First-principles data

compound; symmetry; theory; result
Mn2CuAl; Pmmm; DFT-PBE; total magnetic moment per atom 1.34 μB/atom
Au2BrI; Amm2; HSE06+SOC; calculated bandgap energy 0.00 eV